{"compound": "GaBAl2As2Sb2", "space_group": "Cm", "method": "rVV10", "remark": "doubtful: it includes the strain energy of another functional's geometry", "energy of mixing from GaAlAsSb and BAlAsSb in the Cm structure [meV/atom]": -27.33}